DFT results

LaAg3P2S8 (C2/c), Mg on La's site by r2SCAN with HSE06 band edges => (0/-) acceptor level above the valence band 0.74 eV, (0/-) acceptor level below the conduction band 2.30 eV